Task: estimate the r2SCAN-D4//ωB97X-D3(BJ) result for gaseous CrO2I2 (name: diiododioxochromium) (remark: not checked against measurements; the double hybrid and the other functionals disagree; this method's vertical and adiabatic electronic energies are in an impossible order, so at least one is poor).
Answer: IP_vert 9.57 eV and adiabatic IE with rearrangement upon ionization 10.10 eV

Task: estimate the RPBE//rev-vdW-DF2 result for Ni(iPr-dad)2 adsorbed on Ni/Si-terminated NiSi(111) precovered with 2.6 Si per nm² (1.54 nm² cell, iPr-dad: 1,4-diisopropyl-1,4-diazabutadiene) (remark: the same calculation in rev-vdW-DF2 missed its lab check on clean surfaces).
Answer: surface binding energy of the adsorbate, Eb (negative if bound) 0.58 eV

Task: estimate the r2SCAN+rVV10 result for the band of the Hf-O stretch of OH bonded to Hf (mixed with the bend of OH bonded to Hf; the 2nd highest in wavenumber of 3 such; one mode per cell) at the reacting site before the step Hf-O-H* + ZnEt2 → Hf-O-ZnEt* + C2H6 (earlier: HfCl4 binds at O-H and loses Cl as HCl, then H2O replaces the grafted group's Cl with OH, releasing HCl (three times)) on Q³ α-cristobalite SiO2(101) surface (4.9 SiOH nm⁻²) (in-plane cell area of 1.6 nm²).
Answer: average length of the stretching bonds 1.987 Å and k∥ (Cartesian, interatomic, along the bond) 17.2 eV/Å²

Q: What does ωB97M-V/C-PCM//B3LYP-D4 give for the aqueous oxidation of the Ge-Ge bond of Ge(GeH3)2(OH)-GeH3 (a cluster model of germanium) by H2SO5 (3 further explicit waters, etchant at 1 mol/L, its parts already together, one-step oxidation) (remark: this method missed its lab check; B3LYP-D4 and ωB97M-V disagree, so the saddle may be misplaced; probably too high, as this functional overestimates saddles with a long O-O bond; ωB97M-V's barriers for Ge and SiGe are far above those from measured etch rates)?
A: The free energy of activation ΔG_act (25 °C, max. rise from reactants or any prior minimum) is 117.9 kJ mol⁻¹ and the log10 of the per-bond transition state theory rate in s⁻¹ at 25 °C with 1 M preformed etchant complex is -7.9.

Q: What does r2SCAN give for Pd(N) in trigonal diniobium nitride (P-31m) (lowest of the nonequivalent sites, elemental-reference or zero-vacancy-energy bounds for the rich limits, equilibrium with other compounds disregarded) (remark: not checked against measurements)?
A: The solution energy of Pd under Nb-rich conditions, relative to bulk Pd is 4.04 eV and the solution energy of Pd under N-rich conditions, relative to bulk Pd is 7.19 eV.

Task: estimate the HSE06 result for Mg(B)-Be(B) in cubic boron nitride (F-43m) (charge -1, spin 1/2, about Cs symmetry, nucleus: N with 3 B at 1.50 to 1.52 Å and 1 Mg at 1.85 Å, 2.96 Å from the atom with the most spin).
Answer: ¹⁴N Fermi contact hyperfine constant 1.90 MHz, axial part b of the ¹⁴N hyperfine interaction (A∥ = a_iso + 2b) 2.05 MHz, e²Qq/h (¹⁴N) -3.01 MHz, quadrupolar asymmetry parameter ηQ 0.03, spin-up minus spin-down electron count in the atom's Voronoi cell 0.032 electrons and Ns↑ − Ns↓ in the atom's PAW sphere 0.001 electrons

Task: estimate the r2SCAN+rVV10 result for the ligand transfer O* + SOBr2 → O-SOBr* + Br*, which hands Br to a top In atom (originally bonded to 5 O) on bare (111) facet of bixbyite-structured In2O3 (surface area of 1.78 nm² per cell) (remark: not checked against measurements; the barrier may be largely the molecule's release from another site).
Answer: activation barrier relative to the adsorbed state 0.50 eV, apparent activation barrier relative to the separated reactants -0.64 eV and Eb,rev 1.05 eV

Q: What does transition-state theory on r2SCAN+rVV10 with PBEsol's prefactor give for Zn_1 on Hf(0001) (remark: this method missed its lab check on barriers; the slab's magnetism may be an artefact)?
A: The hop frequency per pathway in the easiest direction at 25 °C is 2.9e+08 s⁻¹, the hop frequency per pathway in the easiest direction at 100 °C is 1.7e+09 s⁻¹, the hop frequency per pathway in the easiest direction at 250 °C is 1.3e+10 s⁻¹ and the hop frequency per pathway in the easiest direction at 400 °C is 4.2e+10 s⁻¹.